transition-state theory on ωB97M-V//r2SCAN+rVV10 predicts that the reaction C8H17S* → C8H16 + SH* at a full inhibitor layer of 1-octanethiol (bound by OctSH + OH* → C8H17S* + H2O; 4.5 per nm²) on amorphous Al2O3 with 7.2 OH per nm² (1.11 nm² cell) (remark: r2SCAN+rVV10 missed its lab check on layers' densities and losses; one patch of a glass that a learned potential made; the slab has a lower form; with estimated vibrations) has a log10 of the rate constant of the forward reaction in s⁻¹ (250 °C) of -7.8.